DFT results

With HSE06 on r2SCAN+rVV10 geometries, we obtain for cation-codoped polar orthorhombic HfO2 containing Y (6.25% of cation sites) and Nb (6.25% of cation sites) (epitaxially strained to the (001) plane of the polar phase at -2% biaxial strain, in its own lowest-energy orientation, single Hf28Y2Nb2O64 SQS) (remark: not checked against measurements) a calculated VBM–CBM gap (counting any defect levels) of 4.67 eV. With HSE06 on r2SCAN+rVV10 geometries, we obtain for polar o-HfO2 with 6.25% of the cations replaced by Ca and 3.12% of the O sites left vacant as compensation (epitaxially strained to the (001) plane of the polar phase at 0% biaxial strain, in its own lowest-energy orientation, single Hf30Ca2O62 SQS) (remark: not checked against measurements) a calculated VBM–CBM gap (counting any defect levels) of 5.15 eV. With LDA, we obtain for a bilayer of GaSe-type GaInS2 (S-Ga-In-S from the bottom) in AbbA CaaC stacking (stacking listed bottom to top, anions in uppercase) (remark: not checked against measurements) a calculated VBM–CBM gap of 1.47 eV. Calculations on layered hexagonal (held flat) ZnO with Na on 4.17% of the cation sites and Ga on 4.17% of the cation sites (stress-free, one quasi-random Zn44Na2Ga2O48 cell) with HSE06 on r2SCAN+rVV10 geometries (remark: this method missed its lab check) yield a calculated VBM–CBM gap (counting any defect levels) of 2.59 eV. With HSE06 on r2SCAN+rVV10 geometries, we obtain for perovskite BaZrO3 with 4 Zr replaced by Hf in a supercell of 8 formula units (SG P42/mmc, 1 SQS cell, unstressed) (remark: not checked against measurements) a calculated VBM–CBM gap of 4.91 eV. Calculations on orthorhombic Pca2₁ ZrO2 (+2% biaxially strained (101) film, homogeneous polarization reversal along the T-phase path) with HSE06 on r2SCAN+rVV10 geometries yield a calculated VBM–CBM gap (at the transition state) of 5.67 eV. With HSE06 on r2SCAN+rVV10 geometries, we obtain for α-In2Se3-type GaInS2Se monolayer, atomic planes S/Ga/Se/In/S from bottom to top (polar initial geometry, 4-coordinated metal lower and 6-coordinated metal upper, then relaxed) (remark: not checked against measurements; another form is lower than the polar one) a calculated VBM–CBM gap of 1.30 eV. With HSE06 on r2SCAN+rVV10 geometries, we obtain for wurtzite AlN alloyed with In and Gd at 8.33% and 8.33% of the cation sites, respectively (zero pressure, single Al40In4Gd4N48 SQS realization, uniform (no nucleation or domain walls) switching through the layered hexagonal structure) (remark: 4f levels left out) a calculated VBM–CBM gap (at the transition state) of 3.49 eV. With HSE06 on r2SCAN+rVV10 geometries, we obtain for Pca2₁ Hf0.25Zr0.75O2 with 6.25% Si on the cation sites (zero pressure, one Zr23Hf7Si2O64 SQS) (remark: not checked against measurements; a more distorted form of the stress-free polar phase is lower) a calculated VBM–CBM gap (counting any defect levels) of 5.56 eV. Calculations on a CuInP2S6-type monolayer of CuInP2Se6 (at -2% biaxial strain, relaxed from a polar start, dipole pointing up) with r2SCAN (remark: not checked against measurements) yield a calculated VBM–CBM gap of 1.52 eV. With HSE06 on r2SCAN+rVV10 geometries, we obtain for polar orthorhombic (Pca21) HfO2 with Sc on 3.12% of the cation sites and H on 1.56% of the anion sites (σ = 0, Hf31ScO63H SQS (one configuration), homogeneous P reversal through Pbcm, O anions traversing the metal planes) a calculated VBM–CBM gap (at the transition state) of 5.91 eV. Calculations on rock salt Al0.67Sc0.33N with Zn on 8.33% of the cation sites and Ti on 8.33% of the cation sites (stress-free, one quasi-random Al24Sc16Ti4Zn4N48 cell) with LDA (remark: the same calculation in HSE06 missed its lab check) yield a calculated VBM–CBM gap (counting any defect levels) of 0.02 eV. With r2SCAN, we obtain for Ti-doped tetragonal Hf0.25Zr0.75O2 (P42/nmc) with 3.12% of the cation sites substituted (zero pressure, one Zr24Hf7TiO64 SQS) (remark: not checked against measurements) a calculated VBM–CBM gap (counting any defect levels) of 3.93 eV. Calculations on monoclinic P21/c ZrO2 co-doped with Mg (6.25%) and Mo (6.25%) on the cation sublattice (zero pressure, one Zr28Mg2Mo2O64 SQS) with r2SCAN+rVV10 (remark: not checked against measurements) yield a calculated VBM–CBM gap (counting any defect levels) of 2.19 eV. Calculations on monoclinic P21/c HfO2 co-doped with Ca (6.25%) and W (6.25%) on the cation sublattice (zero pressure, one Hf28Ca2W2O64 SQS) with HSE06 (remark: not checked against measurements) yield a calculated VBM–CBM gap (counting any defect levels) of 3.93 eV. Calculations on antipolar orthorhombic (Pbca) HfO2 with Sc on 12.5% of the cation sites and compensating vacancies on 3.12% of the O sites (clamped to the polar phase's (111) plane at 0% biaxial strain, in its own lowest orientation, one quasi-random Hf28Sc4O62 cell) with HSE06 on r2SCAN+rVV10 geometries (remark: not checked against measurements) yield a calculated VBM–CBM gap (counting any defect levels) of 5.36 eV.